Simulation summary

Zn₄CuMgO₆ in No. 156, -1.5% (0001) biaxial strain; DFT (PBE) (remark: doubtful); density of states N(E) averaged over approximately E_F ± 0.4 eV: 0.246 states/eV per atom; spin polarization ratio near the Fermi energy: -28.62 %
TiW₂HfO₈ in No. 10, +2.4% (001) biaxial strain; DFT (PBEsol); density of states N(E) averaged over approximately E_F ± 0.4 eV: 0.572 states/eV per atom; ΔE vs. the undeformed cell: 9.850 meV atom⁻¹; mean in-plane stress (negative in compression): 5.774 GPa
Mo₂WTaSe₈ in No. 156; vdW-DF2; density of states N(E) averaged over approximately E_F ± 0.4 eV: 0.197 states/eV per atom
Ni₇RuSi₄ in No. 164; revPBE (remark: doubtful: the average over energy may be far from the value at the Fermi level itself, and can even change the other way); density of states N(E) averaged over approximately E_F ± 0.4 eV: 0.572 states/eV per atom
MoW₂NbSe₈ in No. 25; rev-vdW-DF2 (remark: doubtful); density of states N(E) averaged over approximately E_F ± 0.4 eV: 0.264 states/eV per atom
Co₂NiB in No. 62; DFT (PBEsol); density of states N(E) averaged over approximately E_F ± 0.4 eV: 1.023 states/eV per atom; spin polarization ratio near the Fermi energy: -51.96 %; largest single-site spin moment (m_max): 1.127 μB
Ti₈CN₃ in No. 21, at 4 GPa; r2SCAN+rVV10; density of states N(E) averaged over approximately E_F ± 0.4 eV: 0.449 states/eV per atom
cubic perovskite SrNbO3 in Pm-3m; DFT (PBE); density of states N(E) averaged over approximately E_F ± 0.4 eV: 0.252 states/eV per atom
Pd₄Y₃ in No. 148; AM05; density of states N(E) averaged over approximately E_F ± 0.4 eV: 0.529 states/eV per atom
WTi3O8 in C222, +3% biaxial strain in the (010) plane, other dimensions held; DFT (PBEsol) (remark: doubtful: the average over energy may be far from the value at the Fermi level itself, and can even change the other way); density of states N(E) averaged over approximately E_F ± 0.4 eV: 0.513 states/eV per atom; spin polarization ratio near the Fermi energy: 35.84 %
NiCo₂Si₆ in No. 69; DFT (PBE); density of states N(E) averaged over approximately E_F ± 0.4 eV: 0.275 states/eV per atom
CsCl-type ZnMn; AM05 (remark: doubtful: the average over energy may be far from the value at the Fermi level itself, and can even change the other way); density of states N(E) averaged over approximately E_F ± 0.4 eV: 0.621 states/eV per atom
Cr₄MgS₈ in No. 160; DFT (PBE); density of states N(E) averaged over approximately E_F ± 0.4 eV: 0.381 states/eV per atom; spin polarization ratio near the Fermi energy: 89.00 %; largest single-site spin moment (m_max): 2.799 μB
Mo₂Ti₂SeTe₇ in No. 156, -2.4% (0001) biaxial strain; rev-vdW-DF2; density of states N(E) averaged over approximately E_F ± 0.4 eV: 0.555 states/eV per atom; ΔE vs. the undeformed cell: 10.87 meV atom⁻¹; mean in-plane stress (negative in compression): -2.689 GPa
Ti₈Si₅Ge₃ in No. 6, -1% (001) biaxial strain; SCAN; density of states N(E) averaged over approximately E_F ± 0.4 eV: 0.499 states/eV per atom
Co3Pd in Imm2, spins ferromagnetic; DFT (PBEsol); density of states N(E) averaged over approximately E_F ± 0.4 eV: 0.968 states/eV per atom; spin polarization ratio near the Fermi energy: -67.20 %; largest single-site spin moment (m_max): 1.737 μB
Li8VO6 in R-3, -2% biaxial strain in the (0001) plane; SCAN (remark: doubtful); density of states N(E) averaged over approximately E_F ± 0.4 eV: 0.187 states/eV per atom; spin polarization ratio near the Fermi energy: 100 %
Mo₆SbS₈ in No. 148, ε_biax = +4.5% in the (0001) plane, all other strains zero; DFT (PBEsol); density of states N(E) averaged over approximately E_F ± 0.4 eV: 0.491 states/eV per atom; ΔE vs. the undeformed cell: 34.98 meV atom⁻¹; mean in-plane stress (negative in compression): 6.013 GPa
IrCa₂O₄ in No. 64; DFT (PBEsol); density of states N(E) averaged over approximately E_F ± 0.4 eV: 0.481 states/eV per atom
WZrNb₂Ta₂N₆ in No. 174; r2SCAN+rVV10; density of states N(E) averaged over approximately E_F ± 0.4 eV: 0.118 states/eV per atom
B27 TiSi; DFT-LDA; density of states N(E) averaged over approximately E_F ± 0.4 eV: 0.390 states/eV per atom
NbSiC₂ in No. 156; DFT (PBE); density of states N(E) averaged over approximately E_F ± 0.4 eV: 0.324 states/eV per atom
Al₁₀Ni₃Rh₂ in No. 123, +1.5% (001) biaxial strain; DFT (PBEsol); density of states N(E) averaged over approximately E_F ± 0.4 eV: 0.410 states/eV per atom; ΔE vs. the undeformed cell: 4.851 meV atom⁻¹; mean in-plane stress (negative in compression): 3.388 GPa
MoW₄NbC₆ in No. 187, -3% (0001) biaxial strain; revPBE; density of states N(E) averaged over approximately E_F ± 0.4 eV: 0.247 states/eV per atom
Zr₁₀SiAsSb₆ in No. 162, -1% axial strain in the [0001] direction; DFT (PBE); density of states N(E) averaged over approximately E_F ± 0.4 eV: 0.481 states/eV per atom
Ti4Ir7Co in C2/m; DFT (PBE); density of states N(E) averaged over approximately E_F ± 0.4 eV: 1.239 states/eV per atom
Hf4AlN3 in P63/mmc, -0.5% biaxial strain in the (0001) plane; DFT (PBEsol); density of states N(E) averaged over approximately E_F ± 0.4 eV: 0.220 states/eV per atom; ΔE vs. the undeformed cell: 0.848 meV atom⁻¹; mean in-plane stress (negative in compression): -2.077 GPa
Al₈Cu₃Co in No. 5; DFT (PBEsol); density of states N(E) averaged over approximately E_F ± 0.4 eV: 0.382 states/eV per atom
VTi₂WO₈ in No. 6; r2SCAN meta-GGA; density of states N(E) averaged over approximately E_F ± 0.4 eV: 0.256 states/eV per atom; spin polarization ratio near the Fermi energy: 54.81 %; largest single-site spin moment (m_max): 1.312 μB
Ta5NbV2C8 in P2/m; DFT (PBEsol); density of states N(E) averaged over approximately E_F ± 0.4 eV: 0.387 states/eV per atom
In₂NbTaSe₄ in No. 187, at 4.5 GPa; WC; density of states N(E) averaged over approximately E_F ± 0.4 eV: 0.339 states/eV per atom
B2 HgMn, ε_biax = +3% in the (111) plane, all other strains zero; DFT (PBE); density of states N(E) averaged over approximately E_F ± 0.4 eV: 0.634 states/eV per atom; largest single-site spin moment (m_max): 3.915 μB; mean in-plane stress (negative in compression): 4.655 GPa [experiment: unstrained HgMn (Pm-3m): ordered moment 3.7 μB (powder, for Mn, neutron diffraction)]